Computed values

HSE06 hybrid DFT predicts that CuKSbBr₆ (C2) has a calculated smallest direct band-gap energy Eg,dir of 1.48 eV and a bandgap calculated with spin–orbit coupling (SOC) of 1.34 eV.
r2SCAN meta-GGA gives TbPtGa (Pnma) a C44 of 56.9 GPa, a C55 of 15.6 GPa and a C66 of 28.3 GPa.
r2SCAN+rVV10 shifted to the HSE06 gap gives CsK2InCl6 (R3) an energy at which direct absorption first reaches 1 per micrometre of 5.49 eV, a calculated optical absorption onset relative to Eg of 0.21 eV, an energy at which direct absorption first reaches 10 per micrometre of 5.65 eV, an optical absorption coefficient for vertical transitions at a wavelength of 589 nm of 0.00 per μm and an ideal solar cell efficiency for a 0.5 μm thick absorber with direct absorption only of 0.0 %.
r2SCAN meta-GGA gives Sr2MgAg3Ge4 (P-4m2) a reflectance dip wavelength of 490 nm and a reflectivity at the dip wavelength of 35 %.